Calculated properties

We ran ωB97M-V without VV10//ωB97X-D3(BJ) on gaseous SiMe2I2 (name: diiododimethylsilane) and found that its μ is 2.24 D.

When CH3CCH on Si-terminated NbSi2(10-12) is calculated with rev-vdW-DF2 (remark: this method missed its lab check on binding energies), the adsorption free energy in the harmonic approximation at 200 °C and 10 Pa is -1.20 eV, the adsorption free energy in the harmonic approximation at 300 °C and 10 Pa is -0.93 eV and the adsorption free energy in the harmonic approximation at 400 °C and 10 Pa is -0.66 eV.

When the NH2* → NH* + H* step on ruthenium/silicon-terminated CsCl-type RuSi(110) is calculated with harmonic transition-state theory on rev-vdW-DF2 (remark: this method missed its lab check on barriers), the log10 of the rate constant of the forward reaction in s⁻¹ at 200 °C is 4.1, the log10 of the rate constant of the forward reaction in s⁻¹ at 300 °C is 5.6, the log10 of the rate constant of the forward reaction in s⁻¹ at 400 °C is 6.8 and the log10 kb (s⁻¹ per site, unit coverages) at 300 °C is 4.1.

We ran transition-state theory on PBE0-D3(BJ) on the gas-phase reaction PH2(OiPr) → PH3 + Me2CO (remark: not checked against measurements) and found that its base-10 logarithm of the high-pressure limiting rate constant (in s⁻¹) at 200 °C is -19.4, its base-10 logarithm of the high-pressure limiting rate constant (in s⁻¹) at 300 °C is -13.7 and its base-10 logarithm of the high-pressure limiting rate constant (in s⁻¹) at 400 °C is -9.7.

We ran r2SCAN meta-GGA on an In atom (bonded to 4 O; to 6 O without the defect; 3.35 Å from the defect) at interstitial H (charge -1; as a hydroxyl; nearest metals Zn at 2.5 Å, Zn at 2.6 Å, In at 2.6 Å, In at 2.8 Å and Ga at 2.8 Å) in a-InGaZnO (In:Ga:Zn = 2:1:1) (remark: not checked against measurements; a learned potential made the glass; metals trap two of the electrons, and in HSE06 such forms are almost never as stable as charge +1; includes a lasting rearrangement of the glass; without the cell's charged background, about 0.2 eV higher per unit of positive charge; with the core hole its sign may differ) and found that its initial-state contribution to the In 1s binding energy shift from the average over In atoms in the defect-free film is 0.43 eV and its initial-state ΔBE(In 1s) vs. the same atom without the defect is 0.66 eV.

When a polar-face SiO2/4H-SiC structure with one C atom near the interface replaced by Si (3.8 Å into the 4H-SiC from interface 1, the Si face, (0001), of 4H-SiC against SiO2, at a site bonded to 4 Si) is calculated with HSE06 hybrid DFT (remark: one site in one model; this method missed its lab check), the effective correlation energy U_eff at charge state +1 is 0.53 eV.

When the reaction O-H* + HfCl4 → O-HfCl3* + HCl at a full inhibitor layer of HCOOH (bound by HCOOH + OH* → CHO2* + H2O; 6.7 per nm²), less one molecule per cell, on amorphous HfO2 surface with an OH density of 6.7 nm⁻² (1.19 nm² cell) is calculated with rev-vdW-DF2//r2SCAN+rVV10 (remark: not checked against measurements; from a constrained structure, not a true saddle; one patch of a glass that a learned potential made), the ΔE‡ relative to the separated reactants is 1.27 eV, the surface reaction barrier starting from the adsorbed state is 2.36 eV and the ΔETS = ETS(with inhibitor) − ETS(without inhibitor), best site on each surface is 2.59 eV.

When LaAl2 (Fd-3m, cubic) is calculated with RPBE + defect scattering theory (remark: not checked against measurements; this defect holds the excess only above a site fraction of about 3e-08 at 400 °C), the Δρ0 per at.% excess La, La_Al antisite-compensated, dilute limit is 53.4 μΩ cm.